Calculated properties

According to r²SCAN ΔSCF on r²SCAN+rVV10 geometries, an F atom (in F5Mo; bonded to Mo; one of 2 alike) of reacted MoF6 (split into F5MoO (with O from the slab, on La) and F (on La)) on bare hexagonal La2O3(0001) (coverage 0.83 per nm²) (remark: not checked against measurements; other products may be lower; a little less sure, as it converged slowly) has a chemical shift ΔE_b of the fluorine 1s binding energy relative to fluorine bonded to molybdenum in MoF6 vapour of -2.75 eV and a final-state relaxation contribution to the F 1s chemical shift from fluorine bonded to molybdenum in the free MoF6 molecule of -1.89 eV.
According to HSE06 ΔSCF on r²SCAN+rVV10 geometries, an F atom (bonded to Ge of the surface) of reacted NF3 (split into F2N (on Ge) and F (on Ge)) on Ge(100)-(2×1), with one OH and one H on each dimer, and every OH on the same side of the row (coverage 0.78 per nm²) (remark: not checked against measurements; other products may be lower) has a chemical shift ΔE_b of the fluorine 1s binding energy relative to fluorine bonded to nitrogen in NF3 vapour of -5.85 eV.
According to r²SCAN ΔSCF on r²SCAN+rVV10 geometries, an F atom (bonded to 2 Mg of the surface) of reacted XeF2 (split into Xe (with no bond to the surface) and 2 × F (on Mg)) on bare MgO(100) (coverage 0.71 per nm²) (remark: not checked against measurements; other products may be lower) has a chemical shift ΔE_b of the fluorine 1s binding energy relative to fluorine bonded to xenon in XeF2 vapour of -3.63 eV, a F 1s CLS in the initial-state approximation, relative to F bonded to Xe in isolated XeF2 molecules of -3.55 eV and a final-state relaxation contribution to the F 1s chemical shift from fluorine bonded to xenon in the free XeF2 molecule of -0.08 eV.
At the PBEsol ΔSCF on r²SCAN+rVV10 geometries level, an F atom (bonded to Al of the surface; accepting an H bond from N) of reacted WF6 (split into F5H2NW (with NH2 from the slab, on N) and F (on Al)) on AlN(10-10) with coadsorbed NH2 and H, one on each first-layer Al and N atom, respectively (surface concentration Γ = 1.08 nm⁻²) (remark: not checked against measurements; other products may be lower) shows a chemical shift ΔE_b of the fluorine 1s binding energy relative to fluorine bonded to tungsten in WF6 vapour of -4.38 eV.
At the RPBE ΔSCF on r²SCAN+rVV10 geometries level, an F atom (in F5Mo; bonded to Mo, and to W of the surface; one of 2 alike) of reacted MoF6 (split into F5Mo (on O and W) and F (on W)) on W(110), with half a layer of O in threefold hollows (2×1) (coverage 0.88 per nm²) (remark: not checked against measurements; other products may be lower) shows a F 1s binding energy shift relative to F bonded to Mo in gas-phase MoF6 (work function of the adsorbate-free surface added) of -3.53 eV.
At the RPBE ΔSCF on r²SCAN+rVV10 geometries level, an F atom (bonded to 3 Ru of the surface) of reacted SF4 (split into F3S (on Ru) and F (on Ru)) on O-precovered Ru(0001) (0.25 ML, hcp sites, 2×2) (surface concentration Γ = 0.99 nm⁻²) (remark: not checked against measurements; other products may be lower) shows a ΔE_B(F 1s) + Φ(adsorbate-free surface), relative to the average over 4 F bonded to S in gaseous SF4 of -5.64 eV.
According to r²SCAN ΔSCF, F on C's site next to Si on C's site in 4H-SiC (P63mc) (4H polytype, charge +3, on the C site with 4 Si at 1.89 Å, atom: F with 2 Si at 1.81 to 1.99 Å, part of the defect) (remark: such values missed their lab check, which had only other elements) has a F 1s binding energy minus that of fluorine substituting for carbon in charge state +1 of 1.09 eV, an initial-state component of the F 1s XPS chemical shift, referenced to fluorine substituting for carbon in the +1 charge state of 1.41 eV and a F 1s XPS shift due to final-state effects (referenced to fluorine substituting for carbon in the +1 charge state) of -0.32 eV.
At the PBEsol ΔSCF on r²SCAN+rVV10 geometries level, an F atom (bonded to Ta; F-Ta 1.88 Å; one of 4 alike) of intact adsorbed TaF5 on H-terminated Si(111) (one H per top-layer Si atom) (surface concentration Γ = 0.87 nm⁻²) (remark: not checked against measurements) shows a F 1s BE shift from the 5-atom average of F bonded to Ta in gas-phase TaF5 of -2.62 eV.